With DFT (r2SCAN), we obtain for RuCoAl2 (P4/mmm, no. 123) (-1.6% equibiaxial strain in (001)) a lowest optical-branch frequency at the BZ center (negative for an imaginary mode) of 193.6 cm^-1.
Calculations on zinc-blende ZnO (+1.6% [111] uniaxial strain, lateral dimensions fixed) with PET-MAD-S 1.6+D3(BJ) (machine-learned potential) yield a lowest optical-branch frequency at the BZ center (negative for an imaginary mode) of 384.7 cm^-1.
With SevenNet-0 (machine-learned potential), we obtain for WMo (Cmme) (+1.6% biaxial strain in the (001) plane, other dimensions held) a lowest optical-branch frequency at the BZ center (negative for an imaginary mode) of 59.48 cm^-1.
Calculations on WMoSi4 (P2, no. 3) with PET-OMAD-S (machine-learned potential) yield a lowest optical-branch frequency at the BZ center (negative for an imaginary mode) of 119.8 cm^-1.
With SevenNet-l3i5 (machine-learned potential), we obtain for HfNbCSi (R3m) a lowest optical-branch frequency at the BZ center (negative for an imaginary mode) of 129.2 cm^-1.
Calculations on δ-TiN (uniaxial strain ε = +1.5% along [111]) with DFT (PBE) yield a lowest optical-branch frequency at the BZ center (negative for an imaginary mode) of 494.0 cm^-1.
With PET-MAD-S 1.6 (machine-learned potential), we obtain for HgGeN2 (P3m1, no. 156) a lowest optical-branch frequency at the BZ center (negative for an imaginary mode) of 56.36 cm^-1.
With DFT (PBEsol), we obtain for tausonite (SrTiO3) (uniaxial strain ε = -2% along [110]) a lowest optical-branch frequency at the BZ center (negative for an imaginary mode) of -111.0 cm^-1.
With DFT (PBEsol), we obtain for AuInS2 (P3m1, no. 156) a lowest optical-branch frequency at the BZ center (negative for an imaginary mode) of 21.02 cm^-1.
Calculations on SrAl4 (I4/mmm, no. 139) with DFT (PBE) yield a lowest optical-branch frequency at the BZ center (negative for an imaginary mode) of 62.00 cm^-1.
Calculations on SnSiS4 (P-4m2, no. 115) with r2SCAN+rVV10 yield a lowest optical-branch frequency at the BZ center (negative for an imaginary mode) of 42.20 cm^-1.
Calculations on CoPt4Pd3Si8 (Pm, no. 6) with PET-OMat-S (machine-learned potential) yield a lowest optical-branch frequency at the BZ center (negative for an imaginary mode) of 30.67 cm^-1.
Calculations on AlBN2 (P-4m2, no. 115) (-2.4% equibiaxial strain in (001)) with DFT (LDA) yield a lowest optical-branch frequency at the BZ center (negative for an imaginary mode) of 424.5 cm^-1, a mean clamped-ion dielectric constant of 4.790, a directionally averaged long-wavelength refractive index of 2.188 and an optical birefringence (extraordinary minus ordinary) of 0.041.
With DFT (PBE), we obtain for Tl2CdSnTe4 (I-42m) a lowest optical-branch frequency at the BZ center (negative for an imaginary mode) of 18.39 cm^-1.
With SevenNet-l3i5+D3(BJ) (machine-learned potential), we obtain for Al2PAs (R3m, no. 160) a lowest optical-branch frequency at the BZ center (negative for an imaginary mode) of 85.77 cm^-1.
With PBE+D3(BJ), we obtain for greenockite (CdS) a lowest optical-branch frequency at the BZ center (negative for an imaginary mode) of 41.12 cm^-1.